DFT results

compound & space group & theory & computed band gap [eV] \\
\hline
CaAl2Se4 & P4/nbm & HSE06 hybrid DFT & 3.46 \\
EuCa2SbBr3 & P4/mmm & HSE06 hybrid DFT & 1.63 \\
ScCoNi & Imma & r2SCAN meta-GGA & 0.00 \\
C14H20FNOS & P2_1 & HSE06 hybrid DFT & 4.81 \\